LAK with a full core hole on r2SCAN geometries gives an O atom (neighbours Ga at 1.88 Å (which has 4 O), Zn at 2.06 Å (4 O), Zn at 2.12 Å (5 O), In at 2.25 Å (6 O)) in amorphous In-Ga-Zn oxide (In:Ga:Zn = 5:1:3) (defect-free, quenched sample 6, 1 eV broadening, energy scale calibrated to ZnO's measured peak) (remark: such values missed their lab check; a learned potential made the glass) a X-ray absorption onset E_onset at the O K edge (0.25 Mb criterion) of 532.36 eV, a centre of gravity of the oxygen K-edge X-ray absorption spectrum over 528–548 eV of 538.25 eV, an E_peak (O K-edge XAS, peak 1 of 2) of 534.2 eV and an O K-edge photoabsorption peak location (no. 2 of 2) of 538.1 eV. r2SCAN with half a core hole predicts that an O atom (neighbours Ga at 1.86 Å (which has 4 O), Ga at 1.86 Å (4 O), Ga at 1.95 Å (5 O)) in amorphous Ga-Zn oxide (Ga:Zn = 5:1) (defect-free, quenched sample 4, rearranged to a lower form, 1 eV broadening, energy scale calibrated to ZnO's measured peak) (remark: such values missed their lab check; a learned potential made the glass) has a X-ray absorption onset E_onset at the O K edge (0.25 Mb criterion) of 532.91 eV, a centre of gravity of the oxygen K-edge X-ray absorption spectrum over 528–548 eV of 539.37 eV, an E_peak (O K-edge XAS, peak 1 of 4) of 534.8 eV, an O K-edge photoabsorption peak location (no. 2 of 4) of 537.3 eV, a photon energy at the 3rd of 4 O K-edge absorption maxima of 539.5 eV and an O K-edge XAS peak position (4th of 4 peaks) of 545.4 eV.